Simulation summary

When monoclinic LiS$_{8}$ (C2/m, monoclinic) is calculated with HSE06+D3(BJ), the lowest q = 0 optical phonon frequency ν$_{opt}$ (minus sign if imaginary) is -152.9 cm^-1.

When hexagonal Mg$_{2}$CaBN$_{3}$ (P6$_{3}$/mmc, hexagonal) (-0.5% biaxial strain in the (0001) plane) is calculated with DFT-HSE06, the lowest q = 0 optical phonon frequency ν$_{opt}$ (minus sign if imaginary) is 48.76 cm^-1.

We ran HSE06@PBE on InAlN2 (P-4m2) (at 3 GPa) and found that its calculated band gap E$_{g}$ is 2.3 eV. Measurements on Al0.5In0.5N (alloy, wurtzite, P63mc) find an optical gap of 2.56 eV (film, sputtered on sapphire, degenerate n-type 10^20-10^21 cm-3, Burstein-Moss shifted).

When monoclinic FrRbSe$_{4}$ (C2/m, monoclinic) is calculated with DFT-PBEsol, the unit-cell parameter a is 8.725 Å, the unit-cell parameter b is 4.369 Å, the c-axis lattice parameter is 10.65 Å, the ρ is 5.178 g/cc, the ⟨d$_{NN}$⟩ is 2.783 Å and the conventional unit-cell parameter β is 99.28 degrees.

We ran PBEsol+D3(BJ) on beta-gallium(II) sulfide (P6$_{3}$/mmc, hexagonal) (started as P63/mmc) and found that its ΔE (vs. R$\bar{3}$m phase) is -6.89 meV per atom.

We ran PET-OMat-S (machine-learned potential) on orthorhombic In$_{2}$Ga$_{2}$N$_{3}$As (Pmm2, orthorhombic) and found that its Debye temperature (elastic) is 362.7 K.

We ran DFT-PBEsol on Sr2TlGa3P4 (Cm) (remark: doubtful: it relaxed to a cell whose proportions differ from the given one's by over 8%) and found that its ΔH$_{f}$ is -0.6 eV per atom.

When hexagonal YHBr$_{2}$ (P6$_{3}$/mmc, hexagonal) is calculated with r²SCAN+D3(BJ) (remark: without LO-TO splitting), the top zone-centre optical mode is 1125 cm^-1.

We ran DFT-PBEsol on LaBN2 (R-3m) and found that its hole conductivity effective mass (directional harmonic mean) is 0.797 m0, its shear modulus (VRH average) is 26.70 GPa, its isotropic Young's modulus in the Voigt–Reuss–Hill (VRH) scheme is 73.96 GPa, its elastic tensor component C$_{11}$ is 166.4 GPa and its elastic tensor component C$_{12}$ is 69.29 GPa.

When orthorhombic lutetium(III) sulfide (Lu$_{2}$S$_{3}$) (Fddd, orthorhombic) is calculated with HISS, the calculated band gap E$_{g}$ is 2.9 eV. When Lu2S3 (corundum, R-3c) is measured, the band gap is 3.18 eV.

We ran DFT-PBEsol on monoclinic ScSbV$_{2}$O$_{8}$ (P2, monoclinic) (remark: doubtful) and found that its hole conductivity effective mass (directional harmonic mean) is 1.644 m0.

When tetragonal zinc aluminum selenide (ZnAl$_{2}$Se$_{4}$) (P$\bar{4}$2m, tetragonal) (+1.5% uniaxial strain along [110], other dimensions held) is calculated with DFT-r2SCAN, the strain energy per atom is 1.784 meV per atom and the σ$_{uniaxial}$ (tensile > 0) is 1.571 GPa.

We ran DFT-PBEsol on monoclinic FeAlO$_{4}$ (P2$_{1}$/c, monoclinic) (on the lattice of RuAlO4) and found that its ⟨d$_{NN}$⟩ is 1.864 Å and its average Fe-site bond length (6 nearest neighbors) is 1.878 Å.

When rhombohedral Ga$_{5}$As$_{3}$Sb$_{2}$ (R3m, rhombohedral) is calculated with PET-OMAD-S (machine-learned potential), the average lattice thermal conductivity at 300 K is 16.44 W m-1 K-1, the 300 K lattice thermal conductivity (LTC) transverse to the c axis is 17.82 W m-1 K-1 and the mean κ$_{lat}$ of the monoisotopic crystal at T = 300 K is 16.71 W m-1 K-1.

When rhombohedral MgCdPd$_{3}$Si (R3m, rhombohedral) (+0.8% uniaxial strain along [1-100]) is calculated with DFT-r2SCAN, the lowest q = 0 optical phonon frequency ν$_{opt}$ (minus sign if imaginary) is -44.11 cm^-1.

We ran DFT-r2SCAN on monoclinic Ca$_{4}$Mg$_{2}$SbAsBi$_{2}$ (Cm, monoclinic) and found that its calculated direct band gap is 1.097 eV.